Computed values

PET-OMat-S (machine-learned potential) predicts that Sb4SeTe5 in C2/m (remark: doubtful: it includes the strain energy of another functional's geometry) has a formation energy from the elements of -0.15 eV/atom.
DFT (PBEsol) gives Al3GaP3As in Amm2 a formation energy from the elements of -0.50 eV/atom.